DFT results

We ran r2SCAN on a neutral N vacancy (next to 2 In, 1 Sc and 3 Y) in Y2ScInN4 in I-4m2 (32-atom cell, from the pure elements) and found that its energy of formation is 2.69 eV.